First-principles data

We ran DFT (r2SCAN) on Ni incorporated on the Pt sublattice (Ni_Pt) in Ti-Pt compound Ti3Pt (#223) (1/8 substitution) and found that its substitution energy is 2.14 eV.